Simulation summary

RPBE+D4 run on Ag diffusion along the coincidence interface of Cu(111) with two sheets of graphene, cell matching 12:13, misorientation 16.1°, strain on graphene -1.5%/-1.5% (remark: the same calculation in r2SCAN missed its lab check; an idealized interface; its electronic state is unsure; its dispersion energy is unsure) finished: energy penalty for Ag as an interstitial or interstitialcy relative to its most stable state there = 1.29 eV